Compound & System & Functional & Remark & min. P-Mo interatomic distance, d_min [Å] & q_Bader(P solute) [e] & Solute-induced expansion normal to the boundary (relative to the clean boundary) [Å] \\
\hline
P solute at the bcc Mo Σ7 (321)[-111] STGB & dopant on Mo site, 2.69 dopant atoms/nm² & r2SCAN & the solute changed the boundary's structure & 2.42 & -1.12 & -0.20 \\